DFT results

GaAs, hydrogen–tellurium complex (H_i–Te_As), charge 0, atom: As with 4 Ga at 2.43 to 2.46 Å, 3.0 Å from the defect by PBEsol ΔSCF on r²SCAN geometries (remark: such values missed their lab check; one k-point can split like atoms by about 0.3 eV) => binding-energy shift of the As 3d photoemission peak from its position in the defect-free material -0.13 eV